First-principles data

Calculations on FeCu2 [Fmmm] (+0.75% biaxial strain in the (001) plane) with MACE-MPA-0 (machine-learned potential) (remark: not the ground state) yield an average volume per atom of 12.1 Å3/atom.

Calculations on Nb₂MoCrN₄ [P6̄m2] with SevenNet-l3i5 (machine-learned potential) yield an E_form of -0.53 eV/atom.

Calculations on cubic potassium hexachlororhenate (+3% uniaxial strain along [001], other dimensions held) with HSE06 hybrid DFT (remark: not the ground state) yield a maximum site-projected spin moment of 2.615 μ_B, an E_strain of 1.069 meV per atom and a tension-positive uniaxial stress of 0.527 GPa. Experiment gives unstrained K2ReCl6 (Fm-3m) an ordered moment of 2.6 μB (for Re, 4.2 K).

Calculations on TiTa₄Re₅ [P4/mmm] (on the lattice of TiTa4Mn5) with PET-OMat-S (machine-learned potential) yield a bulk modulus B_0 of 467 GPa.